DFT results

Rb2AgRhH6 (No. 164), biaxially strained by -4.5% in the (0001) plane, cell otherwise fixed
functional: HSE06
computed direct gap E_g,dir: 3.435 eV